orthorhombic Cs2MnSe2 (No. 72) was studied in r2SCAN+rVV10, where its Vzz(Cs) equals -4.29 ×10²¹ V/m², its EFG asymmetry (Cs) equals 0.20, its unsigned quadrupole coupling constant (QCC) of Cs equals 0.356 MHz, its highest pure quadrupole resonance frequency of cesium equals 0.076 MHz, its Vzz(Mn) equals -1.73 ×10²¹ V/m² and its EFG asymmetry (Mn) equals 0.27.